First-principles data

rev-vdW-DF2 predicts that atomic nitrogen on Ru(101̄1) (the most weakly bound atom of an adsorbed layer of 10.6 N atoms/nm² (7 per cell), with the others left on the surface, most stable site) (remark: metastable, as a structure with two adatoms bonded lies lower) has a largest shift in a host atom's position caused by all nitrogen atoms in the cell of 0.20 Å and a lattice distortion energy of the host per cell, induced by all N atoms together of 1.33 eV.

rev-vdW-DF2 predicts that subsurface O interstitial in Pd(111) (the most weakly bound atom of an adsorbed layer of 10.1 O atoms/nm² (6 per cell), with the others left on the surface, most stable site 2.15 to 4.3 Å deep) has a largest shift in a host atom's position caused by all oxygen atoms in the cell of 0.55 Å and a lattice distortion energy of the host per cell, induced by all O atoms together of 1.57 eV.

rev-vdW-DF2 gives the S in-diffusion saddle point at the (110)-oriented Nb surface (1.6 S atoms/nm², between its most stable site up to 2.15 Å deep and that 2.15 to 4.3 Å deep) a largest shift in a host atom's position of 0.78 Å and an E_strain(host) of 3.14 eV.

rev-vdW-DF2 gives subsurface N interstitial in Mo(111) (the most weakly bound atom of an adsorbed layer of 9.7 N atoms/nm² (5 per cell), with the others left on the surface, most stable site up to 2.15 Å deep) (remark: the layer reconstructs the surface, and other reconstructions may be lower; metastable, as a structure with one of the layer's atoms under the surface lies lower) a largest shift in a host atom's position caused by all nitrogen atoms in the cell of 1.33 Å and a lattice distortion energy of the host per cell, induced by all N atoms together of 5.34 eV.